DFT results

At the DFT (r2SCAN) level, S3 Sn1 Sr1 [R-3] shows a volume of 26.0 A^3/atom. At the HSE06+D3 level, Li2TeCl6 [P-31m] shows a volume of 24.0 A^3/atom.